crystal	symmetry	system	method	remark	result
reaction BrCN(g) → CBr(g) + N(g)	-	parent molecule: cyanogen bromide	ωB97M-V//ωB97X-D3(BJ)	not checked against measurements	bond dissociation energy at 0 K 8.10 eV
MgO	Fm-3m	interstitial As	G₀W₀@r2SCAN + r2SCAN relaxation energies	a lower state may be missing; a charge may not be stable; an unsure finite-size correction; the carriers may be the host's own; the host's gap may be too narrow; the guest may have taken a host atom's site; not converged with the cell's size; not checked against measurements	charge-state transition level (5+/3+) referenced to the VBM 0.45 eV
yttrium and niobium co-doped ZrO2, monoclinic P21/c polymorph, 6.25% and 6.25% of cation sites respectively	-	fully relaxed, single Zr28Y2Nb2O64 SQS	r2SCAN	not checked against measurements	shortest pseudocubic lattice parameter 5.158 Å; pseudocubic lattice parameter b_pc, with a_pc ≤ b_pc ≤ c_pc 5.230 Å; longest pseudocubic lattice parameter 5.337 Å
aqueous reaction Si(NH2)2F-NHSiH3 + HF + HCl (Si–N cleavage, silicon nitride cluster model)	-	with 3 extra water molecules treated explicitly, 1 mol L⁻¹ preassembled etchant, via an associative pathway	ωB97M-V/C-PCM//B3LYP-D4	this method missed its lab check	Gibbs energy ΔG at 25 °C of the third intermediate (an adduct) referenced to infinitely separated reactants -82.4 kJ/mol; ΔG(TS4) vs. separated reactants (2 H transfers, 25 °C) -63.4 kJ/mol; ΔG(INT4) vs. separated reactants (adduct, 25 °C) -152.1 kJ/mol; relative free energy ΔG of the Si–N bond-breaking transition state TS5 at 25 °C (separated reactants taken as zero) -125.2 kJ/mol; ΔG_PC relative to isolated reactants (T = 25 °C) -138.5 kJ/mol
C	Fd-3m	Pd_C, charge state +2	r2SCAN + T-matrix	not checked against measurements	frequency of resonant phonon scattering 5.8 THz
amorphous In-Ga-Zn-O (In:Ga:Zn = 1:3:2)	-	O atom (bonded to 3 Ga; 3.49 Å from the defect) at an O vacancy holding two H (charge +2; as one H on metal and a hydroxyl; the missing O was bonded to 2 In, 1 Ga and 1 Zn; nearest metals Ga at 1.7 Å, In at 2.2 Å, Zn at 2.6 Å, In at 2.7 Å and Ga at 3.7 Å)	r2SCAN	such values missed their lab check; a learned potential made the glass	C_Q(¹⁷O) 4.40 MHz; EFG asymmetry parameter η 0.23
CH3CH(CH3)NCH* → CH3C(CH3)NCH* + H* on the Si-terminated CoSi2(111) surface	-	-	harmonic transition-state theory on optB88-vdW//rev-vdW-DF2	the same calculation in rev-vdW-DF2 missed its lab check on barriers	lg(k_fwd/s⁻¹) at 200 °C 2.7; lg(k_fwd/s⁻¹) at 300 °C 4.4; lg(k_fwd/s⁻¹) at 400 °C 5.7; common logarithm of the rate constant of the back reaction in s⁻¹ per site, at 300 °C and unit coverages 6.2
missing oxygen atom near the interface of o-Hf0.5Zr0.5O2(100) on a-SiO2	-	5.0 Å into the amorphous SiO2 from interface 1, total charge 0, reaction: Si-Si + H2 → Si-H + H-Si	r2SCAN + transition-state theory with a kT/h prefactor	one path at one site in one model; may include a change elsewhere in the stack; not checked against measurements	log10(k_f/s⁻¹) with zero-point energy correction at 125 °C -13.2; log10(k_f/s⁻¹) with zero-point energy correction at 400 °C -2.3; log10 of the ZPE-corrected reverse rate constant in s⁻¹ at 125 °C -21.8; log10 of the ZPE-corrected reverse rate constant in s⁻¹ at 400 °C -7.4
a free-standing (110) film of 6 cation layers cut from polar orthorhombic (Pca21) ZrO2	-	polar axis c, bare	r2SCAN+rVV10	not checked against measurements	tensile (+) or compressive (−) surface stress along the cell's 5.08 Å axis -2.45 N/m; surface stress τ transverse to the 5.08 Å unit-cell edge (τ > 0 tensile) 0.71 N/m; magnitude of the surface shear stress along the 5.08 Å cell edge 0.01 N/m
gaseous ZrClI	-	name: chloroiodozirconium	PBE0-D3(BJ)//ωB97X-D3(BJ)	the singlet is spin-contaminated, so the true gap is probably about twice this	electronic energy of the singlet state with respect to the triplet state 0.17 eV
bcc W(110) / MnP-type PtSi(010) junction	-	bottom layer named first, 14:3 surface-cell coincidence, residual strain ≤ 1.8%, close-packed rows at 6° to those of the preceding crystal	PBEsol	the same calculation in r2SCAN missed its lab check; an idealized interface; a lower structure may exist	work of adhesion between lower W and upper PtSi 3.96 J m-2
bare (0001)-oriented ruthenium surface	-	surface Ru atom (bonded to 9 Ru, and to S of the adsorbate; level with the adsorbate-free surface's top heavy atom) beside reacted PhSH (split into C6H5S (on Ru) and H (on Ru)), coverage = 0.99/nm2	r2SCAN+rVV10	other products may be lower	smallest bonded Ru–Ru distance 2.59 Å; longest Ru-Ru bond distance 2.75 Å; Ru–S bond length to the adsorbate 2.38 Å
the reaction Al(C2H5)I2* → AlI2* + C2H5* on Al-terminated Al3Ti(110)	-	-	RPBE//rev-vdW-DF2	-	activation energy (E_a) relative to the adsorbed reactant state 0.39 eV; transition-state level on the energy profile, with the gas-phase reactant as zero -0.57 eV
amorphous gallium zinc oxide with an atomic Ga:Zn ratio of 5:1	-	Ga atom (neighbours O at 1.84, 1.85, 1.88 and 1.94 Å; nearest metal Ga at 2.69 Å; 4.61 Å from the defect) at an O vacancy (charge +1; the missing O was bonded to 3 Ga; nearest metals Ga at 2.0 Å, Ga at 2.4 Å, Ga at 2.5 Å, Ga at 3.1 Å and Zn at 3.5 Å)	LAK on r2SCAN geometries	not checked against measurements; a learned potential made the glass; the isotropic part lacks core polarization; this form is never the stable one in HSE06	Fermi contact term of the ⁶⁹Ga nucleus 78.4 MHz; smallest-magnitude principal component of the ⁶⁹Ga HFC tensor 75.8 MHz; intermediate-magnitude principal value of the ⁶⁹Ga hyperfine tensor 76.4 MHz; principal ⁶⁹Ga HFCC (largest in magnitude) 83.2 MHz
dissociation of adsorbed CH3CC into CH2CC* and H* on Si-terminated t-MoSi2(112) (tetragonal)	-	-	optB88-vdW//rev-vdW-DF2	not checked against measurements; the surface itself rearranges	reaction energy relative to isolated adsorbed species, without coadsorbate interactions 0.45 eV
amorphous Si3N4 with 4.3 NH2 and 4.3 NH per nm², carrying the product of Mo(PhEt)2 → Mo(PhEt)* + PhEt	-	reaction Mo(PhEt)* + H2 → Mo(H2)* + PhEt (with further changes of bonds, with the co-reactant's H-H bond parted), 1.16 nm² periodic slab model	r2SCAN+rVV10	not checked against measurements; its edge-sharing tetrahedra may be unusually reactive; one patch of a glass that a learned potential made; other bonds change too; the precursor's own reaction is doubtful; the slab has a lower form	final-state energy with products adsorbed, relative to reactants at infinite separation 0.29 eV; reaction energy including product desorption, relative to the separated reactants 0.91 eV; desorption energy of the gaseous by-product 0.62 eV